Within r²SCAN+rVV10, the reaction O-H* + HfCl4 → O-HfCl3* + HCl (first ligand exchange) on α-cristobalite SiO2(101) with 4.9 single silanols per nm² (1.63 nm² cell) (remark: not checked against measurements) is found to have a reactant adsorption energy (negative if bound) of -1.19 eV and an overall reaction energy, from separated reactants to separated products of -0.65 eV.